First-principles data

manganese iron iridium silicide (MnFeIrSi) (No. 216) | r2SCAN meta-GGA | states at the Fermi level per eV per atom of its element (Mn 3d): 0.38 | states at the Fermi level per eV per atom of its element (Fe 3d): 0.70 | states at the Fermi level per eV per atom of its element (Ir 5d): 0.31 | states at the Fermi level per eV per atom of its element (Si 3p): 0.14
TmRe₂ intermetallic (No. 194) | r2SCAN meta-GGA | reflectance (450 nm): 56 % | reflectance (550 nm): 61 % | reflectance (633 nm): 66 % | reflectance (650 nm): 66 %
Cu₉Ti₂O₆(B₂O₅)₂(BO₃)₂ (No. 2) | r2SCAN meta-GGA | elastic constant (C45): 2.6 GPa | elastic constant (C46): 38.0 GPa | elastic constant (C56): 3.9 GPa
Y6Al2CO (Fm-3m) | r2SCAN meta-GGA | wavelength (dip in reflectance): 520 nm | reflectance (dip in reflectance): 49 %